[OFR2] TiSnPt2S7Te (Cm): effective mass of electrons = 0.38 mₑ
[vdW-DF2] HfSSe (P3m1): calculated smallest valence-to-conduction band gap at the same k-point = 1.050 eV
[DFT-HSE06] La2PtAl3 (R-3m), at 2 GPa: softest optical mode frequency at q = 0 (negative if unstable) = 86.33 cm⁻¹
[DFT-r2SCAN] MgTaSb (P4/nmm): ΔEf = -0.21 eV atom⁻¹
[DFT-r2SCAN] TiCoAl (I4mm): a = 2.820 Å, c = 10.11 Å, ρ_calc = 5.525 g/cm³, avg. NN distance rNN = 2.490 Å, minimum first-shell coordination distance d_min of Ti = 2.530 Å, distance from titanium to the furthest atom in its first coordination sphere = 3.014 Å
[DFT-r2SCAN] MgCdZn2S4 (Cm), +2.4% biaxial strain in the (001) plane: a = 13.37 Å, b-axis lattice constant = 4.022 Å, c = 6.718 Å, ρ_calc = 3.713 g/cm³, avg. NN distance rNN = 2.389 Å, minimum first-shell coordination distance d_min of Cd = 2.532 Å
[DFT-PBEsol] LiAgAl2Te4 (I-4) (remark: without LO-TO splitting): highest optical phonon frequency at Γ = 329 cm⁻¹
[PET-OMat-S (machine-learned potential)] HfSiC2 (P6_3mc) (remark: without LO-TO splitting): highest optical phonon frequency at Γ = 824 cm⁻¹
[DFT-r2SCAN] RhCuTe4 (P2/m), +1.6% uniaxial strain along [100], other dimensions held: softest optical mode frequency at q = 0 (negative if unstable) = 57.55 cm⁻¹
[DFT-PBEsol] Ga2AlP2As (Cm): ΔEf = -0.42 eV atom⁻¹
[vdW-DF2] WTaRh6 (P-6m2): density of electronic states g(E) within roughly 0.2 eV on either side of the Fermi level = 0.701 states/eV per atom
[r2SCAN+D4] Li3Te2 (P-3m1): density of electronic states g(E) within roughly 0.2 eV on either side of the Fermi level = 0.590 states/eV per atom
[DFT-HSE06] V2S3Se (Pm): magnetic moment = 0.34 μB/atom
[vdW-DF-C09] Y3Au3Ag3AlGa2 (Imm2): density of electronic states g(E) within roughly 0.4 eV on either side of the Fermi level = 0.384 states/eV per atom
[DFT-PBEsol] magnesium metavanadate (C2/m), -1.2% uniaxial strain along [100] (remark: doubtful: a label or description may not fit the structure that was computed): strain energy = 0.175 meV per atom, tension-positive uniaxial stress = -0.293 GPa
[DFT-PBEsol] Ga3B4As7 (R3m): bulk modulus = 97 GPa